Computed values

Zn2SiF8(010) slab (space group C2/m), film 9.7 angstroms in thickness
functional: HSE06 hybrid DFT
E_vac − E_VBM: 10.06 eV